Relaxed structures from a DFT study of interstitial Cr in In4AsP3 (P-43m)

They can include metastable forms and reference structures, such as a clean host or a free molecule. Learned potentials proposed many of the starting structures, and made any amorphous part.

A periodic cell (As6CrIn24P18, charge +4, net moment 2 μB), relaxed in HSE06 with forces of up to 0.18 eV/Å left:
49
Lattice="-5.9341 -5.9341 5.9341 -5.9341 5.9341 5.9341 -5.9341 0 -11.8683" pbc="T T T"
P -8.884 -0.026 -8.86
In -7.472 1.505 -7.393
P -8.893 -3.144 -5.954
P -8.892 3.105 -5.951
As -11.862 -0.024 -5.921
As -5.947 -0.016 -5.936
In -10.314 1.502 -4.492
In -7.429 -1.569 -4.421
In -13.413 -1.451 -4.372
In -4.399 1.45 -4.423
In -10.518 -4.281 -4.225
P -11.713 3.116 -3.123
P -5.911 -2.947 -2.952
P -8.913 -0.024 -3.014
P -11.972 -2.876 -2.854
P -2.918 -0.001 -2.937
P -5.846 2.863 -2.871
P -14.872 0.04 -2.788
In -13.137 1.727 -1.72
In -7.402 -4.389 -1.499
In -10.376 -1.458 -1.493
In -4.396 -1.53 -1.491
In -7.486 1.446 -1.496
In -10.308 4.502 -1.523
Cr -14.823 0.112 -0.11
P -8.93 -2.964 -0.027
As -11.988 0.03 -0.003
As -5.922 -0.033 -0.02
As -17.678 0.054 -0.038
P -8.929 2.96 -0.044
In -7.504 -1.511 1.512
In -1.502 -1.443 1.465
In -4.404 1.433 1.511
In -10.402 1.55 1.51
In -7.488 4.421 1.475
In -13.227 -1.651 1.659
P -5.949 -2.924 2.941
P -14.776 0.046 2.858
P -8.962 -0.011 2.934
P -6.047 2.835 2.861
In -4.629 4.232 4.288
In -7.425 -4.367 4.423
In -4.437 -1.561 4.438
In -7.49 1.431 4.442
In -10.343 -1.511 4.482
P -8.881 -2.97 5.985
As -11.859 0.003 5.954
P -8.863 2.955 5.953
In -10.381 1.545 7.479

A periodic cell (As6CrIn24P18, charge +6, net moment 4 μB), relaxed in HSE06:
49
Lattice="-5.9341 -5.9341 5.9341 -5.9341 5.9341 5.9341 -5.9341 0 -11.8683" pbc="T T T"
P -8.882 -0.036 -8.841
In -10.357 -1.579 -7.416
In -7.502 1.568 -7.39
As -5.971 -0.024 -5.964
P -8.896 -3.158 -5.935
As -11.832 -0.034 -5.906
P -8.902 3.157 -5.943
In -10.301 1.568 -4.485
In -7.439 -1.568 -4.435
In -13.42 -1.432 -4.366
In -10.545 -4.263 -4.243
P -11.747 3.088 -3.096
P -5.912 -2.933 -2.957
P -8.921 -0.029 -3.031
P -2.922 -0.001 -2.956
P -11.981 -2.863 -2.851
P -14.875 0.03 -2.797
P -5.827 2.835 -2.849
In -13.164 1.689 -1.684
In -10.316 4.516 -1.557
In -7.415 -4.399 -1.539
In -4.37 -1.545 -1.494
In -10.384 -1.443 -1.502
In -7.503 1.453 -1.489
P -8.934 -2.971 -0.054
P -8.947 2.973 -0.057
As -17.695 0.036 -0.03
Cr -14.828 0.049 -0.024
As -11.969 0.021 0.023
As -5.921 -0.043 -0.013
In -10.334 -4.472 1.487
In -7.518 -1.545 1.511
In -1.495 -1.443 1.488
In -4.38 1.449 1.508
In -10.392 1.553 1.517
In -7.485 4.414 1.461
In -13.182 -1.663 1.678
P -14.784 0.038 2.809
P -6.044 2.833 2.845
P -5.939 -2.928 2.938
P -8.941 -0.008 2.944
In -4.64 4.27 4.258
In -7.42 -4.378 4.419
In -10.329 -1.52 4.484
In -7.47 1.449 4.451
As -11.863 0.017 5.934
P -8.86 -2.966 5.984
P -8.854 2.954 5.968
In -10.369 1.528 7.484

A periodic cell (As6CrIn24P18, charge +3, net moment 3 μB), relaxed in DD-RSH-CAM with forces of up to 0.19 eV/Å left:
49
Lattice="-5.9341 -5.9341 5.9341 -5.9341 5.9341 5.9341 -5.9341 0 -11.8683" pbc="T T T"
P -8.905 -0.016 -8.89
In -7.496 1.519 -7.437
As -5.925 0.07 -5.953
As -11.868 -0.017 -5.888
P -8.938 2.979 -5.942
P -8.854 -3.029 -5.84
In -10.584 -4.389 -4.417
In -7.456 -1.324 -4.417
In -10.374 1.528 -4.436
P -2.983 -0.014 -2.992
P -11.856 3.018 -3.006
P -11.94 -2.905 -2.909
P -8.929 0.07 -2.932
In -13.382 1.539 -1.649
In -10.319 -1.511 -1.538
In -7.419 1.524 -1.488
In -10.415 4.424 -1.466
In -4.363 -1.46 -1.446
In -7.465 -4.392 -1.306
As -11.874 0.045 0.016
As -5.958 -0.021 0.003
As -0.053 -0.011 -0.028
P -8.864 3.021 -0.026
P -8.947 -2.906 0.072
In -10.375 -4.411 1.546
In -13.384 -1.613 1.515
In -1.55 -1.5 1.488
Cr -13.394 1.485 1.518
In -10.193 1.538 1.522
In -4.436 1.496 1.513
In -7.418 4.425 1.539
In -7.424 -1.495 1.558
P -14.825 0.082 2.943
P -11.961 2.901 2.908
P -11.859 -2.956 2.999
P -5.943 -2.999 2.993
P -8.874 0.003 3.01
P -5.924 2.959 2.977
In -7.499 -4.423 4.431
In -10.358 -1.493 4.44
In -4.5 -1.461 4.386
In -7.399 1.506 4.444
P -8.931 -2.971 5.942
P -8.908 2.929 5.926
As -11.855 -0.013 5.965
In -7.493 -1.503 7.434
In -10.373 1.52 7.451
P -8.93 0.003 8.895
In -10.377 -1.492 10.355

A periodic cell (As6CrIn24P18, charge +2, net moment 4 μB), relaxed in DD-RSH-CAM:
49
Lattice="-5.9341 -5.9341 5.9341 -5.9341 5.9341 5.9341 -5.9341 0 -11.8683" pbc="T T T"
In -7.494 1.487 -7.467
As -5.924 0.032 -5.981
P -8.931 2.95 -5.966
P -8.9 -3.017 -5.934
In -7.455 -1.388 -4.453
In -10.372 1.492 -4.465
In -10.561 -4.435 -4.435
P -11.941 -2.943 -2.956
P -8.924 0.025 -2.966
P -2.994 -0.041 -2.994
P -5.931 2.949 -2.972
P -11.859 2.985 -3.035
In -13.366 1.495 -1.657
In -10.34 -1.544 -1.563
In -4.402 -1.526 -1.485
In -7.421 1.492 -1.516
In -10.405 4.386 -1.5
In -7.477 -4.443 -1.355
P -8.941 -2.941 0.032
As -11.858 0.003 -0.03
As -5.944 -0.034 -0.021
P -8.864 2.988 -0.044
In -10.37 -4.443 1.516
In -13.378 -1.612 1.48
In -7.43 -1.51 1.515
In -1.551 -1.517 1.47
Cr -13.421 1.527 1.515
In -10.231 1.497 1.474
In -4.443 1.478 1.491
In -7.428 4.411 1.519
P -14.839 0.032 2.929
P -11.894 2.92 2.934
P -5.965 -3.019 2.952
P -8.882 -0.018 2.974
P -2.989 -0.04 2.956
P -5.93 2.941 2.953
In -7.499 -4.447 4.404
In -10.364 -1.518 4.405
In -4.495 -1.524 4.369
In -7.415 1.488 4.418
In -4.439 4.414 4.399
P -8.936 -2.992 5.914
As -11.854 -0.038 5.941
As -5.937 -0.038 5.932
P -8.902 2.919 5.913
As -5.986 5.898 5.879
In -7.491 -1.52 7.398
In -10.373 1.5 7.426
P -8.93 -0.022 8.867

A periodic cell (As6CrIn24P18, charge +1, net moment 5 μB), relaxed in DD-RSH-CAM with forces of up to 0.15 eV/Å left:
49
Lattice="-5.9341 -5.9341 5.9341 -5.9341 5.9341 5.9341 -5.9341 0 -11.8683" pbc="T T T"
In -7.475 1.491 -7.467
P -8.924 -2.973 -5.955
As -5.928 0.014 -5.977
P -8.93 2.942 -5.962
In -10.387 1.495 -4.454
In -10.483 -4.442 -4.448
In -7.452 -1.416 -4.447
P -11.917 -2.964 -2.978
P -8.926 0.018 -2.972
P -2.98 -0.02 -2.992
P -5.939 2.943 -2.972
P -11.88 2.967 -3.006
In -10.338 -1.558 -1.565
In -13.385 1.49 -1.596
In -4.412 -1.506 -1.502
In -7.441 1.494 -1.511
In -10.388 4.385 -1.511
In -7.455 -4.439 -1.422
P -8.925 -2.963 0.014
As -11.853 -0.039 -0.042
As -5.947 -0.022 -0.014
P -8.892 2.966 -0.021
In -10.372 -4.442 1.504
In -13.385 -1.593 1.483
In -7.441 -1.516 1.506
Cr -13.409 1.52 1.509
In -10.297 1.489 1.49
In -4.444 1.492 1.487
In -7.443 4.41 1.508
P -2.982 -0.017 2.941
P -5.951 -2.995 2.951
P -14.858 -0.016 2.954
P -8.897 -0.02 2.967
P -5.942 2.944 2.953
P -11.878 2.961 2.956
In -7.47 -4.439 4.404
In -10.367 -1.524 4.406
In -4.463 -1.505 4.381
In -7.44 1.494 4.417
In -4.441 4.41 4.402
P -8.922 -2.989 5.913
As -11.864 -0.036 5.932
As -5.948 -0.025 5.922
P -8.914 2.936 5.916
As -5.972 5.901 5.892
In -7.477 -1.518 7.408
In -10.376 1.496 7.426
In -7.473 4.412 7.414
P -8.928 -0.022 8.874

A periodic cell (As6CrIn24P18, net moment 4 μB), relaxed in DD-RSH-CAM with forces of up to 0.15 eV/Å left:
49
Lattice="-5.9341 -5.9341 5.9341 -5.9341 5.9341 5.9341 -5.9341 0 -11.8683" pbc="T T T"
In -7.468 1.504 -7.439
P -8.908 -2.946 -5.958
P -8.927 2.966 -5.963
As -11.875 -5.915 -5.917
As -11.862 0.007 -5.909
As -5.931 0.014 -5.941
In -10.441 -4.359 -4.38
In -7.472 -1.42 -4.393
In -10.365 1.557 -4.416
P -5.905 -2.94 -2.957
P -2.964 0.004 -2.959
P -11.891 2.988 -2.976
P -11.939 -2.927 -2.945
P -8.924 0.066 -2.942
In -10.322 -1.548 -1.551
In -13.381 1.502 -1.569
In -4.394 -1.481 -1.47
In -7.447 1.555 -1.5
In -10.379 4.376 -1.487
In -7.504 -4.342 -1.436
As -11.861 -0.037 -0.003
As -5.955 0.007 0
P -8.886 2.989 0.022
P -8.931 -2.919 0.074
In -10.368 -4.429 1.532
In -13.413 -1.614 1.539
In -1.529 -1.489 1.502
In -10.294 1.509 1.516
In -4.443 1.508 1.509
In -7.428 4.448 1.53
In -7.429 -1.483 1.55
Cr -13.423 1.525 1.565
P -11.844 -2.968 2.987
P -5.945 -2.974 2.98
P -14.867 -0.014 2.99
P -8.888 0.007 3.002
P -2.98 0.005 2.959
P -5.94 2.97 2.977
In -7.457 -4.425 4.439
In -10.368 -1.481 4.442
In -4.458 -1.479 4.403
In -7.432 1.513 4.45
P -8.925 -2.964 5.934
As -11.898 0.027 5.923
P -8.905 2.959 5.951
In -7.484 -1.487 7.425
In -10.385 1.508 7.442
P -8.933 0.001 8.891
In -10.384 -1.484 10.361

A periodic cell (As6CrIn24P18, charge +4), relaxed in DD-RSH-CAM with forces of up to 0.15 eV/Å left:
49
Lattice="-5.9341 -5.9341 5.9341 -5.9341 5.9341 5.9341 -5.9341 0 -11.8683" pbc="T T T"
In -7.504 1.504 -7.442
As -5.907 0.072 -5.966
P -8.951 2.956 -5.955
As -11.869 -0.038 -5.889
P -8.777 -3.081 -5.791
In -10.6 -4.382 -4.379
In -7.466 -1.287 -4.406
In -10.378 1.51 -4.447
P -2.973 -0.015 -2.987
P -11.85 3.029 -3.039
P -11.969 -2.886 -2.897
P -8.955 0.078 -2.9
P -5.919 2.968 -2.929
In -13.348 1.516 -1.696
In -10.334 -1.533 -1.528
In -7.401 1.511 -1.483
In -4.331 -1.444 -1.423
In -10.437 4.347 -1.429
In -7.477 -4.375 -1.282
As -5.952 -0.033 0.006
As -0.038 0.009 -0.023
P -8.832 3.017 -0.02
P -8.965 -2.892 0.093
As -11.975 0.127 0.114
In -13.378 -1.681 1.494
In -1.554 -1.486 1.465
Cr -13.428 1.536 1.531
In -10.163 1.515 1.506
In -4.441 1.5 1.512
In -10.37 -4.422 1.56
In -7.421 -1.488 1.566
In -7.4 4.437 1.55
P -12.017 2.841 2.829
P -14.724 0.146 2.858
P -5.95 -3.01 2.985
P -8.864 0.003 3.019
P -2.968 -0.021 2.967
P -5.914 2.967 2.981
In -4.528 -1.445 4.341
In -7.501 -4.412 4.44
In -10.363 -1.48 4.435
In -7.382 1.508 4.441
P -8.948 -2.969 5.934
P -8.896 2.921 5.922
As -11.856 0.001 5.961
In -7.519 -1.5 7.42
In -10.372 1.53 7.444
P -8.941 0.009 8.888
In -10.374 -1.483 10.362

A periodic cell (As6CrIn24P18, charge +4, net moment 2 μB), relaxed in DD-RSH-CAM:
49
Lattice="-5.9341 -5.9341 5.9341 -5.9341 5.9341 5.9341 -5.9341 0 -11.8683" pbc="T T T"
In -7.507 1.509 -7.439
As -5.909 0.069 -5.972
P -8.866 -3.009 -5.854
As -11.866 -0.026 -5.894
P -8.944 2.969 -5.947
In -10.584 -4.4 -4.398
In -7.448 -1.31 -4.421
In -10.378 1.519 -4.443
P -2.976 -0.01 -2.983
P -11.85 3.016 -3.016
P -11.969 -2.904 -2.914
P -8.941 0.067 -2.922
P -5.927 2.967 -2.924
In -13.374 1.534 -1.664
In -10.303 -1.57 -1.571
In -7.416 1.512 -1.478
In -10.412 4.379 -1.455
In -4.331 -1.457 -1.425
In -7.489 -4.407 -1.304
As -5.954 -0.031 0.003
As -0.049 -0.002 -0.034
P -8.842 3.024 -0.016
P -8.959 -2.908 0.088
As -11.915 0.066 0.06
In -13.392 -1.651 1.524
In -1.535 -1.493 1.493
Cr -13.392 1.525 1.524
In -10.18 1.537 1.516
In -4.436 1.504 1.511
In -7.41 4.44 1.546
In -10.382 -4.421 1.557
In -7.432 -1.49 1.553
P -14.8 0.097 2.915
P -11.945 2.927 2.927
P -5.952 -2.999 2.981
P -8.88 0.001 3.015
P -2.971 -0.018 2.967
P -5.925 2.959 2.975
In -7.497 -4.405 4.432
In -10.364 -1.491 4.444
In -4.514 -1.456 4.353
In -7.398 1.513 4.441
P -8.936 -2.967 5.94
P -8.889 2.928 5.939
As -11.852 0 5.964
In -7.503 -1.491 7.424
In -10.372 1.531 7.449
P -8.938 0.008 8.895
In -10.379 -1.492 10.353

A periodic cell (As6CrIn24P18, charge -2, net moment 4 μB), relaxed in DD-RSH-CAM:
49
Lattice="-5.9341 -5.9341 5.9341 -5.9341 5.9341 5.9341 -5.9341 0 -11.8683" pbc="T T T"
In -7.283 1.491 -7.577
P -9.013 -3.05 -6.124
P -8.784 2.952 -6.08
As -5.894 -0.123 -6.045
In -7.555 -1.552 -4.691
In -10.36 1.56 -4.62
In -13.189 -1.637 -4.473
In -10.343 -4.481 -4.44
In -4.441 1.309 -4.407
P -8.936 0.066 -3.255
P -14.735 -0.134 -3.066
P -11.901 2.894 -3.082
P -2.933 -0.179 -3.008
P -11.631 -2.899 -2.908
P -6.944 -2.418 -2.414
Cr -9.377 -1.99 -1.972
In -4.51 -1.731 -1.673
In -7.39 1.362 -1.696
In -13.353 1.428 -1.588
In -10.353 4.223 -1.548
In -9.959 -0.111 -0.067
As -5.856 -0.07 -0.086
P -8.872 2.749 -0.089
P -8.901 -3.302 0.052
As -12.329 0.79 0.727
In -7.364 -1.725 1.323
In -13.292 -1.539 1.433
In -4.411 1.474 1.422
In -7.424 4.316 1.353
In -10.323 2.13 2.154
P -8.851 -0.131 2.74
P -5.867 -3.092 2.874
P -11.801 -3.028 2.89
P -14.906 -0.215 2.907
P -2.92 -0.004 2.886
P -5.919 2.917 2.893
In -7.393 -4.553 4.331
In -10.193 -1.623 4.296
In -4.45 -1.518 4.291
In -7.485 1.419 4.273
In -13.42 1.216 4.394
As -11.731 -0.164 5.823
As -5.94 -0.017 5.805
P -8.782 -3.059 5.875
P -8.905 2.873 5.853
As -5.879 5.847 5.876
In -7.467 4.372 7.347
In -10.28 1.379 7.375
In -10.311 -1.566 10.266

A periodic cell (As6CrIn24P18, charge -4, net moment 2 μB), relaxed in DD-RSH-CAM with forces of up to 0.11 eV/Å left:
49
Lattice="-5.9341 -5.9341 5.9341 -5.9341 5.9341 5.9341 -5.9341 0 -11.8683" pbc="T T T"
In -7.458 -1.533 -10.28
In -7.482 1.684 -7.641
In -10.341 -1.591 -7.414
As -5.787 0.321 -6.222
P -8.915 2.953 -5.966
P -8.871 -3.053 -5.911
As -11.84 0.001 -5.93
In -7.456 -1.096 -4.851
In -10.557 -4.531 -4.538
In -10.367 1.539 -4.388
In -4.428 1.443 -4.256
P -5.718 -2.5 -3.695
P -11.86 -2.871 -3.116
P -8.815 0.079 -3.027
P -14.826 0.018 -2.883
P -11.844 2.988 -2.903
P -3.253 -0.187 -2.697
In -9.515 -2.272 -2.089
In -7.407 1.579 -1.52
In -10.267 4.48 -1.535
In -13.246 1.409 -1.412
In -4.909 -1.982 -1.267
In -6.994 -4.013 -0.976
As -11.593 -0.294 -0.308
As -0.174 -0.059 -0.119
P -8.883 2.973 -0.021
As -6.009 0.048 0.077
P -8.954 -2.897 0.358
In -13.312 -1.442 1.324
In -10.442 1.424 1.302
In -4.473 1.552 1.539
In -7.537 -1.354 1.71
In -7.667 4.371 1.73
Cr -13.562 1.957 2.313
P -14.878 -0.052 2.763
P -11.91 -2.901 2.935
P -6.007 -2.958 3.033
P -3.008 -0.003 2.985
P -6 2.95 3.038
P -9.06 0.147 3.102
In -7.641 -4.443 4.336
In -4.446 4.413 4.431
In -10.487 -1.483 4.491
In -7.485 1.541 4.538
P -8.96 -2.946 5.93
P -8.912 2.923 6.094
As -11.938 -0.17 6.22
In -7.512 -1.443 7.409
In -10.409 1.476 7.549

A periodic cell (As6CrIn24P18, charge -4, net moment 4 μB), relaxed in DD-RSH-CAM with forces of up to 0.10 eV/Å left:
49
Lattice="-5.9341 -5.9341 5.9341 -5.9341 5.9341 5.9341 -5.9341 0 -11.8683" pbc="T T T"
In -7.511 1.581 -7.61
In -10.351 -1.568 -7.401
As -5.904 0.194 -6.116
P -8.935 2.965 -6.022
P -8.83 -3.024 -5.927
As -11.843 -0.013 -5.889
In -7.512 -1.189 -4.596
In -10.422 -4.468 -4.435
In -10.388 1.631 -4.411
In -4.449 1.383 -4.244
P -5.464 -2.371 -3.683
P -11.932 -2.927 -3.063
P -8.94 0.159 -2.972
P -14.84 0.031 -2.921
P -11.897 3.038 -2.93
P -3.201 -0.165 -2.676
In -9.526 -2.294 -2.095
In -7.452 1.647 -1.555
In -10.297 4.48 -1.52
In -13.25 1.415 -1.448
In -5.04 -2.111 -1.169
In -7.088 -4.021 -0.834
As -11.611 -0.29 -0.332
As -6.031 0.065 -0.01
P -8.922 2.954 -0.007
P -9.055 -2.888 0.394
In -13.324 -1.456 1.296
In -10.484 1.393 1.334
In -1.516 -1.475 1.496
In -4.486 1.547 1.455
In -7.515 -1.356 1.643
In -7.683 4.386 1.706
Cr -13.411 1.96 2.396
P -14.794 -0.063 2.829
P -11.908 -2.902 2.902
P -3.049 -0.017 2.928
P -5.965 -2.932 2.986
P -5.987 2.938 2.993
P -9.025 0.127 3.075
In -7.546 -4.447 4.314
In -10.471 -1.483 4.44
In -4.471 4.435 4.393
In -7.434 1.503 4.507
As -5.998 -5.907 5.854
P -8.935 -2.946 5.879
P -8.88 2.935 6.003
As -11.916 -0.206 6.196
In -7.527 -1.488 7.429
In -10.399 1.501 7.466

A periodic cell (As6CrIn24P18, charge +6), relaxed in DD-RSH-CAM with forces of up to 0.17 eV/Å left:
49
Lattice="-5.9341 -5.9341 5.9341 -5.9341 5.9341 5.9341 -5.9341 0 -11.8683" pbc="T T T"
In -7.534 1.506 -7.438
As -5.911 0.096 -5.971
P -8.961 2.978 -5.958
As -11.876 -0.033 -5.878
P -8.719 -3.139 -5.724
In -10.37 1.505 -4.468
In -10.64 -4.38 -4.408
In -7.458 -1.258 -4.41
In -4.446 1.505 -4.348
P -2.954 0 -2.991
P -11.844 3.003 -3.038
P -11.995 -2.896 -2.903
P -8.95 0.092 -2.908
In -10.234 -1.648 -1.653
In -13.405 1.526 -1.741
In -7.388 1.501 -1.482
In -4.205 -1.342 -1.303
In -10.548 4.226 -1.305
In -7.471 -4.377 -1.244
As -5.962 -0.032 0.017
As -0.046 -0.006 -0.04
P -8.807 3.01 -0.006
P -8.987 -2.902 0.103
As -12.028 0.185 0.164
In -13.387 -1.723 1.517
In -1.537 -1.488 1.482
Cr -13.381 1.509 1.512
In -10.109 1.525 1.544
In -4.441 1.519 1.502
In -7.433 -1.494 1.555
In -7.384 4.444 1.567
P -14.658 0.23 2.784
P -12.078 2.795 2.784
P -2.96 -0.006 2.945
P -11.846 -2.959 3.023
P -5.97 -3.019 2.961
P -8.857 -0.009 3.037
P -5.913 2.962 2.98
In -4.642 -1.335 4.217
In -7.5 -4.393 4.445
In -10.355 -1.482 4.444
In -7.374 1.518 4.441
P -8.949 -2.963 5.93
P -8.866 2.908 5.949
As -11.843 -0.01 5.96
In -7.529 -1.499 7.408
In -10.377 1.538 7.438
P -8.967 -0.008 8.875
In -10.389 -1.487 10.352

A periodic cell (As6CrIn24P18, charge +6, net moment 2 μB), relaxed in DD-RSH-CAM:
49
Lattice="-5.9341 -5.9341 5.9341 -5.9341 5.9341 5.9341 -5.9341 0 -11.8683" pbc="T T T"
P -8.893 -0.042 -8.894
In -7.499 1.529 -7.455
As -5.899 0.076 -5.979
As -11.848 -0.044 -5.876
P -8.936 2.951 -5.946
P -8.847 -3.012 -5.842
In -10.584 -4.373 -4.402
In -7.446 -1.295 -4.425
In -10.373 1.532 -4.434
P -2.982 -0.035 -2.994
P -11.842 3.035 -3.025
P -11.964 -2.88 -2.922
P -8.936 0.07 -2.921
P -5.928 2.947 -2.934
In -13.382 1.559 -1.675
In -10.315 -1.529 -1.564
In -16.283 -1.499 -1.483
In -4.371 -1.481 -1.464
In -7.419 1.524 -1.479
In -10.396 4.406 -1.465
In -7.487 -4.374 -1.302
As -5.963 -0.051 -0.005
As -0.04 -0.008 -0.029
P -8.833 3.037 -0.018
P -8.957 -2.882 0.083
As -11.924 0.079 0.064
In -13.393 -1.658 1.525
In -1.563 -1.499 1.462
Cr -13.397 1.514 1.525
In -4.438 1.489 1.523
In -10.177 1.559 1.531
In -10.359 -4.402 1.552
In -7.412 -1.492 1.592
In -7.378 4.432 1.579
P -14.794 0.107 2.907
P -11.963 2.921 2.909
P -5.943 -3.011 2.996
P -8.884 -0.009 3.021
P -5.915 2.936 2.993
In -7.506 -4.414 4.431
In -10.398 -1.499 4.415
In -4.479 -1.48 4.391
In -7.41 1.501 4.452
P -8.952 -2.989 5.931
P -8.908 2.913 5.929
As -11.864 -0.005 5.952
In -7.549 -1.492 7.397
In -10.381 1.527 7.457
P -8.941 0 8.897

A periodic cell (As6CrIn24P18, charge -3, net moment 1 μB), relaxed in DD-RSH-CAM with forces of up to 0.10 eV/Å left:
49
Lattice="-5.9341 -5.9341 5.9341 -5.9341 5.9341 5.9341 -5.9341 0 -11.8683" pbc="T T T"
In -7.515 1.641 -7.579
In -10.341 -1.585 -7.393
As -5.853 0.233 -6.151
P -8.902 -3.104 -5.91
As -11.847 0.009 -5.924
P -8.922 2.971 -5.936
In -7.507 -1.177 -4.759
In -10.572 -4.565 -4.502
In -10.387 1.555 -4.385
In -4.46 1.451 -4.276
In -13.4 4.377 -4.331
P -5.738 -2.568 -3.565
P -11.915 -2.928 -3.101
P -8.844 0.092 -3.008
P -14.832 0.01 -2.901
P -11.853 2.985 -2.881
P -3.157 -0.129 -2.774
In -9.755 -2.088 -1.949
In -7.393 1.558 -1.506
In -10.276 4.48 -1.511
In -13.259 1.389 -1.433
In -4.698 -1.802 -1.338
In -7.071 -4.073 -1.153
As -11.613 -0.281 -0.263
P -8.867 2.972 -0.026
As -5.98 0.034 0.078
P -8.896 -2.966 0.311
In -10.415 1.437 1.318
In -13.332 -1.427 1.376
In -4.441 1.558 1.545
In -7.593 4.403 1.648
In -7.515 -1.385 1.675
Cr -13.673 2.011 2.223
P -14.873 -0.017 2.835
P -11.917 -2.907 2.945
P -5.984 -2.956 3.028
P -3.014 -0.022 2.992
P -5.98 2.968 3.005
P -9.019 0.126 3.062
In -7.58 -4.426 4.366
In -4.436 4.408 4.43
In -10.442 -1.49 4.45
In -7.464 1.545 4.493
As -6.101 5.848 5.835
P -8.951 -2.946 5.913
As -11.893 -0.103 6.124
P -8.899 2.91 6.07
In -7.516 -1.453 7.403
In -10.395 1.488 7.542

A periodic cell (As6CrIn24P18, charge -3, net moment 3 μB), relaxed in DD-RSH-CAM with forces of up to 0.16 eV/Å left:
49
Lattice="-5.9341 -5.9341 5.9341 -5.9341 5.9341 5.9341 -5.9341 0 -11.8683" pbc="T T T"
In -7.442 -1.503 -10.332
In -7.475 1.632 -7.609
In -10.36 -1.566 -7.432
As -5.839 0.236 -6.171
P -8.914 2.945 -5.978
P -8.864 -3.023 -5.934
As -11.849 -0.004 -5.927
In -7.455 -1.169 -4.738
In -10.493 -4.539 -4.523
In -10.387 1.553 -4.406
In -4.442 1.423 -4.276
P -5.641 -2.512 -3.647
P -11.864 -2.923 -3.099
P -8.879 0.067 -3.011
P -14.827 0.009 -2.893
P -11.871 2.998 -2.923
P -3.229 -0.16 -2.707
In -9.528 -2.292 -2.087
In -7.436 1.583 -1.538
In -10.286 4.453 -1.528
In -13.258 1.422 -1.425
In -4.937 -1.998 -1.206
In -7.019 -3.905 -0.849
As -11.628 -0.273 -0.297
As -0.123 -0.026 -0.125
As -6.008 0.08 0.041
P -8.886 2.964 -0.015
P -9.063 -2.808 0.371
In -13.318 -1.456 1.329
In -10.433 1.411 1.305
In -4.472 1.564 1.5
In -7.521 -1.316 1.668
In -7.651 4.395 1.71
Cr -13.518 1.936 2.394
P -14.856 -0.067 2.796
P -11.915 -2.92 2.926
P -3.013 0.003 2.949
P -5.998 -2.948 2.982
P -5.988 2.944 3.021
P -9.051 0.14 3.097
In -7.593 -4.433 4.331
In -4.447 4.404 4.42
In -10.489 -1.484 4.474
In -7.469 1.531 4.52
P -8.933 -2.929 5.92
P -8.895 2.921 6.061
As -11.958 -0.161 6.169
In -7.486 -1.455 7.43
In -10.407 1.451 7.507

A periodic cell (As6CrIn24P18, charge -1, net moment 3 μB), relaxed in DD-RSH-CAM with forces of up to 0.23 eV/Å left:
49
Lattice="-5.9341 -5.9341 5.9341 -5.9341 5.9341 5.9341 -5.9341 0 -11.8683" pbc="T T T"
In -7.474 1.512 -7.457
As -5.922 0.031 -5.953
P -8.931 2.958 -5.963
P -8.903 -2.943 -5.938
As -11.868 0 -5.92
In -10.448 -4.387 -4.388
In -7.449 -1.394 -4.4
In -10.37 1.538 -4.423
P -5.907 -2.933 -2.952
P -2.966 0.005 -2.959
P -11.882 2.977 -2.972
P -5.921 2.959 -2.951
P -11.921 -2.929 -2.948
P -8.915 0.06 -2.947
In -13.402 1.507 -1.573
In -10.321 -1.528 -1.545
In -4.39 -1.495 -1.477
In -7.435 1.53 -1.49
In -10.38 4.39 -1.489
In -7.51 -4.357 -1.437
As -11.861 -0.021 -0.007
As -5.937 0.003 0.015
As -0.027 0.016 0.007
P -8.892 2.979 0.008
P -8.926 -2.916 0.071
In -10.356 -4.427 1.539
In -13.403 -1.607 1.519
In -1.525 -1.503 1.519
In -10.29 1.513 1.53
In -4.43 1.537 1.52
In -7.45 4.44 1.518
In -7.435 -1.489 1.557
Cr -13.442 1.544 1.598
P -5.937 -2.968 2.986
P -14.864 -0.044 2.975
P -8.89 0.009 3.005
P -2.978 0.007 2.958
P -5.952 2.975 2.969
In -7.468 -4.397 4.428
In -10.381 -1.486 4.429
In -4.434 -1.495 4.411
In -7.439 1.531 4.447
In -4.452 4.435 4.428
P -8.926 -2.951 5.931
As -11.898 0.027 5.929
P -8.903 2.96 5.959
In -7.481 -1.499 7.439
In -10.382 1.523 7.45
P -8.938 -0.004 8.894

A periodic cell (As6CrIn24P18, charge +4, net moment 2 μB), relaxed in DD-RSH-CAM with forces of up to 0.15 eV/Å left:
49
Lattice="-5.9341 -5.9341 5.9341 -5.9341 5.9341 5.9341 -5.9341 0 -11.8683" pbc="T T T"
P -8.894 -0.016 -8.839
In -10.357 -1.564 -7.413
In -7.486 1.54 -7.387
P -8.893 -3.141 -5.943
As -11.845 -0.016 -5.921
As -5.961 -0.003 -5.943
P -8.896 3.146 -5.945
In -10.309 1.538 -4.497
In -7.445 -1.563 -4.441
In -13.411 -1.44 -4.386
In -4.393 1.445 -4.436
In -10.537 -4.272 -4.236
P -11.733 3.114 -3.112
P -5.921 -2.944 -2.968
P -8.906 -0.007 -3.033
P -11.972 -2.856 -2.85
P -2.92 -0.008 -2.943
P -5.825 2.845 -2.859
P -14.864 0.025 -2.824
In -13.151 1.709 -1.707
In -7.41 -4.397 -1.516
In -4.407 -1.541 -1.494
In -10.344 -1.449 -1.502
In -7.482 1.442 -1.492
In -10.322 4.512 -1.526
Cr -14.821 0.062 -0.063
P -8.932 2.965 -0.059
P -8.917 -2.969 -0.033
As -17.734 0.026 -0.02
As -11.934 0.02 0.001
As -5.923 -0.035 -0.018
In -7.485 -1.528 1.518
In -1.535 -1.448 1.485
In -4.399 1.433 1.508
In -10.378 1.56 1.52
In -7.493 4.411 1.47
In -13.184 -1.649 1.677
P -14.789 0.033 2.852
P -8.95 -0.016 2.935
P -6.052 2.829 2.851
P -5.938 -2.931 2.955
In -4.652 4.258 4.269
In -7.433 -4.373 4.42
In -10.333 -1.516 4.486
In -7.486 1.431 4.451
As -11.863 0.004 5.945
P -8.873 -2.971 5.985
P -8.876 2.95 5.953
In -10.384 1.535 7.479
